First-principles data

We ran transition-state theory on HSE06-D3(BJ)//r²SCAN+rVV10 on HfI4 adsorbed on a full inhibitor layer of bis(dimethylamino)dimethylsilane (bound by SiMe2(NMe2)2 + H* → SiC4H12N* + C2H7N; 2.1 per nm²), less one molecule per cell, on a-SiO2 slab with 4.1 surface OH per nm² (cell footprint 1.45 nm²) (remark: not checked against measurements; one patch of a glass that a learned potential made; the reference layer relaxed to a lower form; the slab has a lower form; with estimated vibrations) and found that its Arrhenius activation energy E_a,des for desorption of the intact molecule, T = 250 °C is 1.17 eV, its log10 of the molecular desorption rate constant in s⁻¹ at 150 °C is 4.5, its log10 of the molecular desorption rate constant in s⁻¹ at 250 °C is 7.2 and its log10 of the molecular desorption rate constant in s⁻¹ at 350 °C is 9.0.
We ran transition-state theory on r²SCAN+rVV10 on methoxo(methyl)bis(methylcyclopentadienyl)hafnium adsorbed on bare W(110) slab (cell footprint 1.13 nm²) (remark: crowded by its periodic images; the adsorbed molecule has a nearly broken bond) and found that its Arrhenius activation energy E_a,des for desorption of the intact molecule, T = 250 °C is 3.21 eV, its log10 A (s⁻¹), molecular desorption, 250 °C is 21.5, its log10 of the molecular desorption rate constant in s⁻¹ at 150 °C is -16.7, its log10 of the molecular desorption rate constant in s⁻¹ at 250 °C is -9.4, its log10 of the molecular desorption rate constant in s⁻¹ at 350 °C is -4.4 and its log10 of the molecular desorption rate constant in s⁻¹ at 450 °C is -0.9.